compound, symmetry, system, functional, remark, highest power factor over relaxation time (300 K) [×10¹⁰ W/(m K² s)], highest power factor over relaxation time (600 K) [×10¹⁰ W/(m K² s)], highest power factor over relaxation time (900 K) [×10¹⁰ W/(m K² s)]
Cu₂HgSnSeS₃, No. 8, electrons, r²SCAN+SOC, "The undoped crystal's own electrons and holes change the coefficient by 10 μV/K or more up to 10¹⁸ per cm³ at 300 K, up to 10¹⁹ at 600 K and up to 10¹⁹ at 900 K, and the second set's often at heavier doping and lower temperature too. Those values hang on the gap, and on giving electrons and holes the same relaxation time. r2SCAN usually makes a gap too narrow. HSE06 gives these bands a gap of 0.62 eV", 1.9, 7.8, 17
SrSn₄Te₅, No. 71, electrons, HSE06+SOC, -, 13, 50, 110